| Compound | Symmetry | Method | Bulk modulus [GPa] |
|---|---|---|---|
| HgCd₂Te₃ | P3m1 | PBEsol | 40 |